formula & space group & case & theory & remark & result \\
\hline
Ru(0001), with a quarter layer of O in hcp hollows (2×2) & - & F atom (in C4F5; bonded to C; F-C 1.31 Å) of reacted hexafluorobutadiene (split into F (on Ru) and C4F5 (on O and Ru)), coverage 0.99 per nm² & r2SCAN ΔSCF on r2SCAN+rVV10 geometries & its lab check passed, but had no case like this; other products may be lower & core-level F 1s binding energy (from the Fermi level, calibrated to one measured line) 686.70 eV \\
gaseous TeCl(NEtMe) & - & name: chloro(ethylmethylamido)tellurium & ωB97M-V//ωB97X-D3(BJ) & - & change in the anion's energy on relaxing from the neutral's geometry -1.23 eV \\
chlorine incorporated in place of oxygen in the amorphous In2O3 network & - & at an O position whose bonds to In were 2.12, 2.15, 2.17 and 2.47 Å long before the defect was created & HISS & a learned potential made the glass; not checked against measurements; one site in one model & reaction energy of filling the O vacancy (negative if favourable) (from ½Cl2, charge 0 when empty and +1 when filled, Fermi level at the conduction band minimum) -2.14 eV; reaction energy of filling the O vacancy (negative if favourable) (from ½Cl2, charge +2 when empty and +1 when filled, Fermi level at the conduction band minimum) -1.96 eV \\
amorphous mixed oxide of indium, gallium and zinc in the atomic proportions 5:1:6 & - & O atom (bonded to 2 In and 2 Zn; 2.41 Å from the defect) at interstitial H (charge +1; as a hydroxyl; nearest metals Zn at 2.4 Å, Zn at 2.6 Å, In at 2.7 Å, In at 2.9 Å and Zn at 3.0 Å) & DFT (r2SCAN) & such values missed their lab check; a learned potential made the glass & quadrupole coupling C_Q of ¹⁷O -4.06 MHz; field-gradient asymmetry η 0.77 \\
tin atom replacing selenium in a free-standing 2H-WSe2 monolayer & - & - & dielectric-dependent range-separated hybrid r2SCAN & a charge is only barely stable & most stable charge with Fermi level in mid gap 0.00 e; highest stable charge 1 e; lowest stable charge -2 e \\
Ge(100)-(2×1), with one OH and one H on each dimer, and every OH on the same side of the row & - & band of the antisymmetric Mo-O stretch of O bonded to Mo (mixed with the bend of OH bonded to Ge; one mode per cell) at the reacting site after the step O-H* + MoO2Cl2 → O-MoO2Cl* + HCl, 1.3 nm² cell & r2SCAN+rVV10 & the product may have lower forms & harmonic wavenumber 955 cm-1; harmonic wavenumber with D in place of H 949 cm-1 \\
Cu & Fm-3m, #225 & Co_Cu at the (111) extrinsic stacking fault & DFT (r2SCAN) & - & Bader charge of Co (on the site nearest the fault plane) 0.19 e; distance from Co to its nearest atom (on the site nearest the fault plane) 2.53 Å; Bader charge of Co (far from the fault) 0.19 e; distance from Co to its nearest atom (far from the fault) 2.531 Å; relaxation volume (far from the fault) 0.5 Å³ \\
Al2Sc intermetallic & Fd-3m, #227 & Al_Sc–V_Sc defect complex & RPBE & the same calculation in r2SCAN missed its lab check on diffusion in compounds & migration barrier 1.03 eV; activation energy of diffusion, formation plus migration (stoichiometric crystal at 300 °C) 4.31 eV \\
gaseous TaCl5(C2H4) & - & name: pentachloro(ethylene)tantalum & ωB97X-D3(BJ) & - & Hirshfeld charge on the Ta atom 0.58 e; least positive Hirshfeld charge on one Cl atom -0.15 e; most positive Hirshfeld charge on one Cl atom -0.07 e; Hirshfeld charge on the ethylene ligand 0.09 e \\
the aqueous cleavage of the Si-O bond of Si(OH)3-OAl(OH)3⁻ (a cluster model of a silicate of Al) by HF with H3O⁺ & - & 3 further explicit waters, etchant at 1 mol/L, its parts already together, associative path & r2SCAN-D4/SMD//B3LYP-D4 & this method missed its lab check; the metal has fewer neighbors than in many solids, so may react far more easily than its film; the metal may hold too few waters; forms with a further bridge, which can be much lower, were left out & Gibbs energy barrier at 25 °C (largest rise from the reactants or any minimum reached first) 51.9 kJ/mol; log10 of the Eyring rate per bond in s⁻¹ (25 °C, 1 mol/L of preassociated etchant) 3.7 \\
amorphous gallium zinc oxide with an atomic Ga:Zn ratio of 1:5 & - & Zn atom (neighbours O at 1.88, 1.96 and 2.02 Å; H at 1.66 Å; nearest metal Zn at 2.84 Å; 1.66 Å from the defect) at an O vacancy holding one H (charge -1; as H on metal; the missing O was bonded to 1 Ga and 3 Zn; nearest metals Zn at 1.4 Å, Zn at 1.9 Å, Zn at 2.0 Å, Ga at 2.3 Å and Zn at 3.3 Å) & DFT (r2SCAN) & such values missed their lab check; a learned potential made the glass; it may ionize in a larger cell; metals trap two of the electrons, and in HSE06 such forms are almost never as stable as charge +1 & quadrupole coupling C_Q of ⁶⁷Zn 14.6 MHz; field-gradient asymmetry η 0.62 \\
α-quartz SiO2 & - & silicon self-interstitial, charge +1, spin 1/2, about C1 symmetry, nucleus: Si with 3 O at 1.59 to 1.62 Å and 1 Si at 2.30 Å, 2.3 Å from the atom with the most spin & hybrid DFT (HSE06) & the state is in doubt & net spin on the atom (in its Voronoi cell) 0.139 electrons; net s spin on the atom (in its PAW sphere) 0.030 electrons; net p spin on the atom (in its PAW sphere) 0.045 electrons; net d spin on the atom (in its PAW sphere) 0.010 electrons \\
gaseous ZnCl2(thf)⁺ & - & doublet, cation of: dichloro(tetrahydrofuran)zinc & ωB97X-D3(BJ) & - & Zn-Cl distance (center to ligand) 2.201 Å; Zn-O distance 1.879 Å; Cl-Zn-Cl angle 76 degrees; Cl-Zn-O angle 142 degrees \\
reaction Rh(CH3C(O)CHC(CH2)O)(acac)2* → Rh(acac)2* + CH3C(O)CHC(CH2)O* on Si-terminated MnP-type RhSi(011) (axes b < a < c) & - & acac: acetylacetonate & harmonic transition-state theory on optB88-vdW//rev-vdW-DF2 & the same calculation in rev-vdW-DF2 missed its lab check on barriers; the barrier may be too low, as DFT didn't follow the whole path; the saddle is mainly another motion than the bond's breaking & log10 of the forward rate constant in s⁻¹ (200 °C) 0.4; log10 of the forward rate constant in s⁻¹ (300 °C) 2.6; log10 of the forward rate constant in s⁻¹ (400 °C) 4.1; log10 of the backward rate constant in s⁻¹ (300 °C, per site at unit coverages) -11.1 \\
CHC/CoSi2(110), Co/Si-terminated surface & - & simulation cell of 1.21 nm² in the surface plane & RPBE//rev-vdW-DF2 & not checked against measurements; lies above a mixture of thinner and denser layers in rev-vdW-DF2 & mean formation energy per adsorbate (7.4 per nm², against CH4(g) and H2(g)) 4.24 eV; mean formation energy per adsorbate (8.2 per nm², against CH4(g) and H2(g)) 4.36 eV \\
low-density a-InGaZnO4 model with ρ = 5.53 g·cm⁻³ & - & O atom (bonded to 2 In and 1 Ga; 3.09 Å from the defect) at an O vacancy (charge 0; the missing O was bonded to 1 In, 1 Ga and 2 Zn; nearest metals Ga at 1.6 Å, Zn at 1.8 Å, In at 2.2 Å, Zn at 2.6 Å and Ga at 3.5 Å) & LAK on r2SCAN geometries & such values missed their lab check; a learned potential made the glass & quadrupole coupling C_Q of ¹⁷O 3.12 MHz \\
PtSe2/Ga2S3 heterobilayer with polar α-In2Se3-type Ga2S3 & - & cells: 1×1 on 1×1, strained to fit: polar layer, polar-layer dipole: away from PtSe2, contact side: sixfold (CN = 6) & HSE06 on r2SCAN+rVV10 geometries & not checked against measurements & valence band maximum relative to the vacuum above (at Γ) -6.110 eV; share of the valence band maximum on layer 1 from the bottom 0.00 %; share of the valence band maximum on layer 2 from the bottom 100 %; conduction band minimum relative to the vacuum above (at Γ) -5.153 eV; share of the conduction band minimum on layer 1 from the bottom 97 %; share of the conduction band minimum on layer 2 from the bottom 3 % \\
gaseous GaMe2(AsH3)⁻ & - & anion of: (arsine)dimethylgallium & ωB97M-V//ωB97X-D3(BJ) & - & ground-state spin multiplicity 1 \\
gas-phase reaction Al(CH3CH(CH2)CH3)2Cl → Al(CH3CH(CH2)CH3)Cl + CH3CH(CH2)CH3 & - & - & a collision-limit estimate on ωB97M(2)//PBE0-D3(BJ) with Lindemann falloff & not checked against measurements & log10 of an upper bound on the rate constant in s⁻¹ (300 °C, in 100 Pa of N2) -10.1 \\
wurtzite GaN with Sr on 25% of the cation sites and Sn on 25% of the cation sites & - & stress-free, one quasi-random Ga24Sr12Sn12N48 cell & r2SCAN+rVV10 & - & effective coordination number of Ga 3.8; mean bond length of Ga 1.971 Å; effective coordination number of Sr 4.1; mean bond length of Sr 2.449 Å; effective coordination number of Sn 3.8; mean bond length of Sn 2.074 Å \\
reactant complex of the gas-phase abstraction Ni(acac)2 + CH3 → Ni(CH3C(O)CHC(CH2)O)(acac) + CH4 & - & quartet; acac: acetylacetonate & PW6B95-D3(BJ)//ωB97X-D3(BJ) & not checked against measurements; a ground state's spin is unsure & enthalpy at 298 K relative to the separated reactants -7.8 kJ/mol \\
amorphous HfO2 film on amorphous Al2O3 & - & O atom (bonded to 2 Al at 1.73 to 2.11 Å and 1 Hf at 2.00 Å; 3.4 Å from the defect's centre; 0.5 Å into the amorphous Al2O3 from the interface) at interstitial H (charge +1; 1.9 Å into the amorphous Al2O3 from the interface) in a stack & HSE06 ΔSCF & atoms' shifts narrowly missed their lab check; one small model of the interface; the band offset between the layers probably has the wrong sign & core-level O 1s binding-energy shift (relative to the mean line inside the amorphous HfO2 without the defect) 1.09 eV \\
isolated neutral He–Si atom pair & - & head-on approach along the lowest potential curve found, at the stated c.m. energy & scalar-relativistic r2SCAN & not checked against measurements & distance of closest approach (at 1 eV) 1.537 Å; distance of closest approach (at 3 eV) 1.239 Å; distance of closest approach (at 10 eV) 0.972 Å; distance of closest approach (at 30 eV) 0.753 Å; distance of closest approach (at 100 eV) 0.522 Å; distance of closest approach (at 300 eV) 0.3162 Å \\
free-standing (110) slab of tetragonal (P42/nmc) HfO2 with 6 cation layers & - & indexed with a = 3.6 Å, b = 3.6 Å, c = 5.2 Å, coverage of 1 NH3 per 26 Å² on each surface & HSE06 on r2SCAN+rVV10 geometries & not checked against measurements; the film left that phase as it relaxed, and what it became depends on the search; sensitive to the arrangement of H; the k-mesh can miss a band edge & ionisation energy (mean of both faces) 6.66 eV; electron affinity (mean of both faces) 1.39 eV; calculated band gap (counting any surface states) 5.28 eV \\
monoclinic ZrO2 & P21/c & In on Zr's site, with the pure elements as reservoirs & r2SCAN with HSE06 band edges & not checked against measurements & formation energy with Fermi level in mid gap 6.38 eV; most stable charge with Fermi level in mid gap -1 e \\
hexagonal GaN & - & pair made of an interstitial fluorine atom and an arsenic substitutional on nitrogen, charge -1, atom: As with 4 Ga at 2.24 to 2.26 Å, part of the defect & r2SCAN ΔSCF & such values missed their lab check & core-level As 3d binding-energy shift (relative to As on Ga's site at charge +2) -5.39 eV; initial-state part of the As 3d shift (relative to As on Ga's site at charge +2) -5.45 eV; final-state (screening) part of the As 3d shift (relative to As on Ga's site at charge +2) 0.06 eV \\
CaCdGe (calcium cadmium germanide) & P-62m, #189 & geometry optimized at the r²SCAN level & r2SCAN + SOC + Boltzmann transport with a constant mean free path & the same calculation in r2SCAN missed its lab check; its Fermi surface is small, so slight doping could change this greatly & apparent carrier density from the size of the mean Hall coefficient at 295 K 0.0877 ×10²² cm⁻³; Hall mobility at 295 K per nm of mean free path 2.51 cm²/(V s) \\
Mo(110), with half a layer of O in threefold hollows (2×1) & - & O atom (bonded to H and S; donating an H bond to O) of intact adsorbed MeSO3H, coverage 0.89 per nm² & r2SCAN+rVV10 & at best metastable, as a reacted form is lower & bond length O-H 1.04 Å; bond length O-S 1.54 Å; hydrogen-bond length from H to its acceptor (donated to O) 1.48 Å; height above the adsorbate-free surface's top heavy atom 2.4 Å \\
F atom loss from gas-phase NbF2Cl2⁻ to give NbFCl2⁻ & - & - & ωB97M-V//ωB97X-D3(BJ) & not checked against measurements; a ground state's spin is unsure & dissociation energy at 0 K 5.80 eV \\
NiAl intermetallic & Pm-3m, #221 & step along [010] on the Al-terminated (100) surface, unreconstructed, one layer high, from the vicinal (301) surface with terraces 8.6 Å wide, lowest-energy edge termination in PBEsol at midway chemical potentials, whose least coordinated atom is Al with 8 neighbours, with 0.5 fewer Al atoms per period than the crystal and its terraces would have, mean over the Ni atoms with 13 neighbours within 2.98 Å & DFT (PBEsol) & - & outward displacement from the bulk site (normal to the vicinal surface) 0.07 Å; mean change in its bond lengths from the bulk 0.0 %; centre of its occupied d states (relative to the Fermi level) -2.40 eV \\
4H-SiC & P63mc, #186 & oxygen substitutional on carbon, most stable geometry for each charge state & hybrid DFT (HSE06) & a charge isn't stable at this strain; not checked against measurements & change in formation energy at -2% biaxial strain in the (001) plane (charge +1, Fermi level at the valence band top) 189 meV \\
MoO2S → MoO2 + S (gas phase) & - & - & ωB97M-V//ωB97X-D3(BJ) & not checked against measurements & bond dissociation energy at 0 K 4.01 eV \\